Within r2SCAN, AlMn2C (#194) is found to have a total magnetic moment per atom of 0.00 Bohr magnetons per atom. Within r2SCAN, Pb2La4O (#139) is found to have a total magnetic moment per atom of 0.22 Bohr magnetons per atom. Ga3ZnSc4 (#38) was studied in r2SCAN (remark: the magnetic order is undecided), where its total magnetic moment per atom equals 0.17 Bohr magnetons per atom. SrV13O18 (P1) was studied in r2SCAN+U, where its total magnetic moment per atom equals 0.00 Bohr magnetons per atom. Within r2SCANh, Cd2Zn2Te3Se (C2) is found to have a total magnetic moment per atom of 0.00 Bohr magnetons per atom. CdBeGe2As4 (#121) was studied in r2SCAN+rVV10, where its total magnetic moment per atom equals 0.00 Bohr magnetons per atom. Cu2GaTe3 (Cc) was studied in r2SCAN, where its total magnetic moment per atom equals 0.00 Bohr magnetons per atom. Y4Ge2N (#139) was studied in r2SCAN, where its total magnetic moment per atom equals 0.00 Bohr magnetons per atom. Within r2SCAN+rVV10, SnAu2HgTeS3 (#8) is found to have a total magnetic moment per atom of 0.00 Bohr magnetons per atom. Within r2SCAN+U, CaMn4O8 (P-1) is found to have a total magnetic moment per atom of 0.00 Bohr magnetons per atom. Within r2SCAN, Ga3Mn5 (#65) is found to have a total magnetic moment per atom of 0.00 Bohr magnetons per atom. Within r2SCAN, Ni7Mn (#225) is found to have a total magnetic moment per atom of 1.08 Bohr magnetons per atom. Nd2LiS3 (#71) was studied in r2SCAN (remark: 4f moments left out), where its total magnetic moment per atom equals 0.00 Bohr magnetons per atom. Within r2SCAN, Ni9SiSb2 (#123) is found to have a total magnetic moment per atom of 0.00 Bohr magnetons per atom. Within r2SCAN+rVV10, orthorhombic praseodymium scandate (remark: 4f moments left out) is found to have a total magnetic moment per atom of 0.00 Bohr magnetons per atom. Al2C3N6 (#167) was studied in HSE06+D3, where its total magnetic moment per atom equals 0.00 Bohr magnetons per atom. Within r2SCAN, Cu4CaP2 (#166) is found to have a total magnetic moment per atom of 0.00 Bohr magnetons per atom. Within r2SCAN, Ga2Pd (#225) is found to have a total magnetic moment per atom of 0.00 Bohr magnetons per atom. Within r2SCAN+rVV10, ordered Cd0.5Zn0.5PbAs2 (#82) is found to have a total magnetic moment per atom of 0.00 Bohr magnetons per atom. Mo2Sc5C7 (#44) was studied in r2SCAN, where its total magnetic moment per atom equals 0.00 Bohr magnetons per atom. Within r2SCAN+rVV10, Bi3SmS6 (#11) (remark: 4f moments left out) is found to have a total magnetic moment per atom of 0.00 Bohr magnetons per atom. Cd2EuI6 (#162) was studied in r2SCAN+rVV10 (remark: the magnetic order is undecided), where its total magnetic moment per atom equals 0.78 Bohr magnetons per atom. Rh2Ru (#139) was studied in r2SCAN, where its total magnetic moment per atom equals 0.00 Bohr magnetons per atom. Fe12Tb2P7 (#6) was studied in r2SCAN (remark: 4f moments left out; the magnetic order is undecided), where its total magnetic moment per atom equals 0.20 Bohr magnetons per atom.